crystal	symmetry	method	remark	density of states within about 0.4 eV of the Fermi energy [states/eV per atom]
Ba3Zr2Te7	I4/mmm	GGA-PBEsol	doubtful	0.216